| Formula | Functional | Remark | Transition-state energy E_TS for penetration (isolated-atom reference) [eV] | TS energy for passing through the layer relative to the pristine-layer adatom [eV] |
|---|---|---|---|---|
| isolated S atom on free-standing 1L h-BN with a hexagonal six-atom pore whose 6 rim atoms are each bonded to one H | rev-vdW-DF2 on r2SCAN+rVV10 geometries | r2SCAN+rVV10 missed the one such barrier measured; bonds of the sheet break open; partly strain, at r2SCAN+rVV10's lattice constant | 0.59 | 1.57 |